Computed values

We ran ωB97X-D3(BJ) on gaseous Ir(NH2)⁻ (doublet, anion of: amidoiridium) and found that its zero-point energy is 0.654 eV.
We ran ωB97X-D3(BJ) on gaseous MoF3Cl2⁻ (triplet, anion of: dichlorotrifluoromolybdenum) and found that its zero-point energy is 0.235 eV, its lowest harmonic wavenumber is 108 cm-1 and its highest harmonic wavenumber is 682 cm-1.
We ran ωB97X-D3(BJ) on gaseous SiClBr2I (name: dibromochloroiodosilane) and found that its zero-point energy is 0.155 eV, its lowest harmonic wavenumber is 86 cm-1 and its highest harmonic wavenumber is 601 cm-1.
We ran ωB97X-D3(BJ) on gaseous CH2SiMe3 (name: trimethylsilylmethyl radical) and found that its zero-point energy is 3.655 eV.
When gaseous PH2(NMe2) (name: (dimethylamino)phosphine) is calculated with ωB97X-D3(BJ), the zero-point energy is 2.757 eV.
When gaseous OsCl4⁺ (doublet, cation of: osmium tetrachloride) is calculated with ωB97X-D3(BJ), the zero-point energy is 0.143 eV, the lowest harmonic wavenumber is 42 cm-1 and the highest harmonic wavenumber is 484 cm-1.
We ran ωB97X-D3(BJ) on gaseous RhS⁺ (quintet, cation of: rhodium monosulfide) and found that its zero-point energy is 0.026 eV and its harmonic wavenumber is 416 cm-1.
When gaseous WO(NMe2)2⁻ (doublet, anion of: bis(dimethylamido)oxotungsten) is calculated with ωB97X-D3(BJ), the zero-point energy is 4.479 eV.